Formula  Space group  System  Method  net magnetic moment of the vacancy supercell relative to the pristine supercell [μB]
Ag4HgGe2S7  #9  neutral Vac(Ag)  DFT-r2SCAN  0.00
cubic antiperovskite La3AlN  -  neutral Vac(N)  DFT-r2SCAN  0.00
magnesium zirconium nitride (MgZr5N6)  #12  neutral Vac(N)  DFT-r2SCAN  0.00
NaInSi2O6 clinopyroxene  -  neutral Vac(O)  DFT-r2SCAN  0.00
yttrium zirconium nitride (YZr4N6)  #63  neutral Vac(N)  DFT-r2SCAN  0.00
BiGeTe3  #162  neutral Vac(Te)  DFT-r2SCAN  0.00
kesterite Cu2ZnSnSe4  I-4  neutral Cu vacancy  DFT-r2SCAN  0.00
LaFe(BO3)2  #148  neutral Vac(O)  r²SCAN+U  0.00
orthorhombic Cu3AsS4  -  neutral Vac(Cu)  DFT-r2SCAN  0.00
intermetallic FePd13  #12  neutral Vac(Fe)  DFT-r2SCAN  -3.08
RbFeTi3O8  Cm  neutral Ti vacancy  r²SCAN+U  2
chalcopyrite CuGaSe2  -  neutral Vac(Ga)  r²SCAN+rVV10  0.00